DFT results

NbPd₂Sn in Fm3̄m; DFT (PBEsol); wavenumber of the lowest-lying optical phonon at the Brillouin zone centre (negative if imaginary): 102.7 cm⁻¹